Computed values

Mn diffusion along the (10-12)[1-210] symmetric tilt grain boundary in hcp Ru / r2SCAN (remark: this method missed its lab check) / segregation energy from its most stable site in bulk Ru (negative if bound) -0.38 eV